Calculations on PtGe₂ (Pnnm) (+1.2% strain applied along the [001] axis) with r2SCAN yield a d_max from Ge to its first coordination shell of 2.542 angstrom and an average lateral strain of -0.302 %.
Calculations on ordered GaAs₀.₅Sb₀.₅ (Cm) (+1.5% strain applied along the [100] axis) with LDA yield an energy relative to the unstrained structure of 1.919 meV atom⁻¹ and a uniaxial stress σ (positive in tension) of 1.638 GPa.
Calculations on Al₂In₂NP₃ (Amm2) (-1.5% isotropic strain within the (001) plane) with PBEsol yield a V/N of 19.6 Å³ per atom.
With PBEsol, we obtain for PbCdSn2Se4 (P2/m) (-0.75% uniaxial strain along [100]) a minimum optical phonon frequency ω_min at the Γ point (imaginary modes negative) of 33.13 cm⁻¹.
Calculations on ordered BiSI₀.₇₅Cl₀.₂₅ (P3m1) with rVV10 yield a V/N of 32.5 Å³ per atom.
With PBEsol+DMFT, we obtain for NbSc₂Si₂ (P4/mbm) a largest lasting magnetic moment of any d shell in the paramagnetic regime of 0.324 Bohr magnetons and a largest instantaneous d-electron local moment of 1.815 Bohr magnetons.
Calculations on Pb2Si3Ge3 (Cm) with PBEsol yield a theoretical energy gap of 0.00 eV.
Calculations on PtSrSeO₆ (P312) with r2SCAN (remark: doubtful) yield a hole effective mass (harmonic mean over directions) of 4.100 mₑ.
Calculations on Nb₄Zr₂C₃ (P-3m1) with BLYP yield a density of states N(E) averaged over approximately EF ± 0.2 eV of 0.820 states/eV per atom.
With HSE12+SOC, we obtain for TiW2N3 (P63mc) a density of states N(E) averaged over approximately EF ± 0.4 eV of 0.372 states/eV per atom.
With r²SCAN+D3(BJ), we obtain for CuScSe₂ (P-42₁m) a conduction-band effective mass of 0.50 mₑ.
With r2SCAN, we obtain for Al₃BP₃Sb (P3m1) a crystallographic density Dx of 3.142 g/cc, a mean NN distance of 2.324 angstrom, a cell parameter a of 3.812 angstrom, a c lattice constant of 12.87 angstrom and an average distance from the Al site to its 4 nearest neighbors of 2.401 angstrom.